formula; space group; theory; remark; energy relative to the Cm ordering with 100% unlike pairs [meV per atom]
monoclinic Ag2CuAl; P2/m; LDA; doubtful: it includes the strain energy of another functional's geometry; 14.88